Calculated properties

Calculations on monoclinic Co2AlF9 (C2, #5) with PBE+U yield a lattice constant a of 9.241 Å, a lattice constant b of 5.325 Å, a lattice constant c of 6.532 Å and a β of the conventional cell of 90.30 °.
Calculations on monoclinic ordered GeS0.25Se0.5Te0.25 (Pm, #6) (biaxially strained by +1% in the (001) plane) with rev-vdW-DF2 yield a lattice constant a of 4.521 Å, a lattice constant b of 3.954 Å, a lattice constant c of 11.03 Å, a density of 5.121 g/cm³, a mean distance to the nearest neighbour of 2.559 Å and a shortest distance from S to its first shell of neighbours of 2.420 Å.